Simulation summary

## low-density non-crystalline InGaZnO4 (mass density 5.53 g/cm³), O atom (neighbours Ga at 1.81 Å (which has 4 O), In at 2.09 Å (5 O), In at 2.15 Å (5 O), Zn at 2.37 Å (5 O)), undefected host, quenched structure no. 8
HSE06 ΔSCF on r2SCAN geometries results
remark: not checked against measurements; a learned potential made the glass
O 1s core-level binding energy shift relative to the O average in the defect-free film: 0.11 eV